DFT results

Compound; Space group; Case; Functional; Remark; Smallest-magnitude principal value of the ¹⁷O hyperfine tensor [MHz]; ¹⁷O principal hyperfine coupling constant (middle by magnitude) [MHz]; Principal component of A(¹⁷O) with the largest absolute value [MHz]; Core-polarisation term of the isotropic ¹⁷O HFCC [MHz]
wurtzite zinc oxide; -; copper–vacancy complex (Cu_Zn–V_Zn), charge +1, spin 2, about C1 symmetry, nucleus: O with 1 Cu at 1.82 Å and 2 Zn at 1.95 Å, 1.82 Å from the atom with the most spin; hybrid DFT (HSE06); "the ground state is unsure; sensitive to the k-mesh"; 3.02; 7.87; -37.3; 14.6
alpha-quartz silica; -; chromium substituting for silicon, charge -1, spin 3/2, about C2 symmetry, nucleus: O with 2 Si at 1.61 to 1.63 Å, 4.4 Å from the atom with the most spin, mean of 2 alike; hybrid DFT (HSE06); -; -0.34; -0.39; -0.97; 0.05
alpha-alumina; R-3c; aluminum vacancy, charge -1, spin 1, about C1 symmetry, nucleus: O with 3 Al at 1.76 to 1.86 Å, 2.82 Å from the atom with the most spin; hybrid DFT (HSE06); -; 0.32; 0.79; -5.36; 1.56
monoclinic gallium oxide; -; chromium substituting for gallium, charge +2, spin 1/2, on the Ga site with 4 O at a mean 1.84 Å, about Cs symmetry, nucleus: O with 1 Cr at 1.67 Å and 2 Ga at 2.14 to 2.15 Å, 1.67 Å from the atom with the most spin; hybrid DFT (HSE06); -; 8.34; 9.04; -22.8; -0.67
m-hafnium oxide; -; tantalum at an interstitial site, charge +2, spin 1/2, about C1 symmetry, nucleus: O with 3 Hf at 2.11 to 2.32 Å and 1 Ta at 2.19 Å, 2.19 Å from the atom with the most spin; hybrid DFT (HSE06); -; -0.06; 1.40; -8.21; 1.31
alpha-germanium; -; vacancy–oxygen complex (V_Ge–O_i), at the measured lattice, charge -1, spin 1/2, about Cs symmetry, nucleus: O with 2 Ge at 1.84 Å, part of the defect, 2.89 Å from the atom with the most spin; hybrid DFT (HSE06); "probably depends on the cell's size; sensitive to the k-mesh; rough, as it's sensitive to the k-mesh"; -0.56; -1.81; -10.9; 3.22
anatase titanium dioxide; I41/amd; tin substituting for titanium, charge +1, spin 1/2, about C2v symmetry, nucleus: O with 2 Ti at 2.13 Å and 1 Sn at 2.19 Å, with the most spin; hybrid DFT (HSE06); -; 78.3; 79.3; -307; 111
ordered Hf0.5Zr0.5O2; Pc; oxygen–zirconium divacancy (V_O–V_Zr), polar orthorhombic phase, Hf and Zr in alternate (001) planes, charge -3, spin 1/2, on the O site with 1 Hf and 2 Zr at a mean 2.11 Å, about C1 symmetry, nucleus: O with 2 Hf at 2.13 to 2.22 Å and 2 Zr at 2.13 to 2.33 Å, 2.13 Å from the atom with the most spin; hybrid DFT (HSE06); -; -10.2; -10.5; -27.1; 3.34
IGZO (InGaZnO4); P2/m; indium vacancy, Ga and Zn ordered in rows, charge -2, spin 1/2, on the In site with 6 O at a mean 2.19 Å, about Cs symmetry, nucleus: O with 1 Zn at 2.02 Å and 2 In at 2.23 Å, with the most spin; hybrid DFT (HSE06); -; 81.9; 82.8; -316; 114
rutile tin dioxide; P42/mnm; nitrogen substituting for oxygen, charge +3, spin 1, about C1 symmetry, nucleus: O with 3 Sn at 2.06 to 2.15 Å, 2.7 Å from the atom with the most spin; hybrid DFT (HSE06); this charge is never the stable one; -4.20; -4.55; -17.6; 3.62
bixbyite indium oxide; Ia-3; copper substituting for indium, charge +1, spin 3/2, on the In site with 6 O at a mean 2.18 Å, about C1 symmetry, nucleus: O with 1 Cu at 2.01 Å and 3 In at 2.17 to 2.23 Å, 2.01 Å from the atom with the most spin, mean of 2 alike; hybrid DFT (HSE06); the ground state is unsure; -6.52; -7.19; -37.4; 8.61
α-quartz germanium dioxide; -; boron substituting for germanium, charge +1, spin 1, about C1 symmetry, nucleus: O with 2 Ge at 1.73 to 1.75 Å, 4.74 Å from the atom with the most spin; hybrid DFT (HSE06); a lower, rearranged state exists; 3.57; 3.63; -5.62; 2.50